* first intermediate in the aqueous cleavage of the Si-O bond of SiF3-OAl(OH)2(H2O) (a cluster model of a silicate of Al) by H3PO4, 3 further explicit waters, etchant at 1 mol/L, associative path; at this point: adduct: ωB97M-V/SMD//B3LYP-D4 Si-O Wiberg bond order (bond to the leaving group) 0.80, intrinsic atomic orbital charge on the central Si 1.98 e, intrinsic atomic orbital charge on the leaving O -1.08 e
* first intermediate in the aqueous cleavage of the Si-O bond of Si(OSiH3)(OH)F-OSiH3 (a cluster model of SiO2) by HF with HCl, 3 further explicit waters, etchant at 1 mol/L, its parts already together, associative path; at this point: adduct: ωB97M-V/SMD//B3LYP-D4 Si-O Wiberg bond order (bond to the leaving group) 0.70, intrinsic atomic orbital charge on the central Si 1.95 e, intrinsic atomic orbital charge on the leaving O -1.02 e
* intermediate in the aqueous cleavage of the Si-O bond of Si(CH3)(OH)2-OSiH3 (a cluster model of a low-k organosilicate) by HF, 1 further explicit water, etchant at 1 mol/L, associative path; at this point: adduct: ωB97M-V/SMD//B3LYP-D4 Si-O Wiberg bond order (bond to the leaving group) 0.57, intrinsic atomic orbital charge on the central Si 1.84 e, intrinsic atomic orbital charge on the leaving O -1.05 e, Si-F Wiberg bond order (new bond) 0.47
* first transition state in the aqueous cleavage of the Si-O bond of Si(OH)3-OPO(OH)2 (a cluster model of phosphosilicate glass) by H2F3⁻, 3 further explicit waters, etchant at 1 mol/L, associative path; at this point: Si-F forms and 4 H transfers: ωB97M-V/SMD//B3LYP-D4 Si-O Wiberg bond order (bond to the leaving group) 0.63, intrinsic atomic orbital charge on the central Si 1.92 e, intrinsic atomic orbital charge on the leaving O -0.98 e, Si-F Wiberg bond order (forming bond) 0.24